{"formula": "antiperovskite Sc3InN", "xc": "PBEsol+SOC", "N(E) within ~0.2 eV of EF [states/eV per atom]": 0.460}
{"formula": "LiCd2GaS4", "sg": "I-42m", "case": "ε_biax = +1.5% in the (001) plane", "xc": "HSE06", "softest optical mode frequency at q = 0 (negative if unstable) [cm^-1]": 68.74}
{"formula": "ordered Si0.5Ge0.125Sn0.375", "sg": "Cm", "xc": "LDA", "N(E) within ~0.2 eV of EF [states/eV per atom]": 0.039}
{"formula": "YInSc2B2N6", "sg": "Cm", "xc": "HSE06", "remark": "doubtful", "me* [m_0]": 0.55}